Calculated properties

MgYCuAs2 (P3m1) was studied in RPA@r2SCAN, where its energy of formation equals -0.97 eV per atom. Within PBEsol+D3(BJ)-ATM, NbTiC (P3m1) ((1+1) SL) is found to have an energy of formation of -0.59 eV per atom. Within OFR2, NiCoPt4 (P4/nmm) (remark: doubtful: it includes the strain energy of another functional's geometry) is found to have an energy of formation of -0.10 eV per atom. AuZnNi8Sc2 (P-4m2) ((1+1) SL) was studied in WC (remark: doubtful: it includes the strain energy of another functional's geometry), where its energy of formation equals -0.42 eV per atom.